Task: estimate the r2SCAN result for a Ga atom (bonded to 5 O; to 4 O without the defect; 3.91 Å from the defect) at interstitial H (charge -1; as a hydroxyl; nearest metals Ga at 2.5 Å, In at 2.7 Å, Ga at 2.7 Å, Ga at 2.9 Å and Ga at 2.9 Å) in amorphous In-Ga oxide (In:Ga = 1:5) (remark: such values missed their lab check; a learned potential made the glass; metals trap two of the electrons, and in HSE06 such forms are almost never as stable as charge +1; the sign means little, as η is near 1).
Answer: ⁷¹Ga NMR quadrupolar coupling parameter C_Q -17.9 MHz and quadrupolar asymmetry parameter ηQ 0.97